Mg$_\text{Si}$–Hf$_\text{Si}$ in alpha-quartz silicon(IV) oxide (charge -1, spin 1/2, about C1 symmetry, nucleus: Mg with 4 O at 1.83 to 2.03 Å, part of the defect, 2.03 Å from the atom with the most spin) was studied in PBEsol on HSE06 geometries (remark: HSE06, which gave the structure, may spread the hole too far; the isotropic part lacks core polarization), where its isotropic ²⁵Mg hyperfine coupling a equals 3.34 MHz and its axial ²⁵Mg hyperfine coupling b (A∥ = a + 2b) equals -0.21 MHz.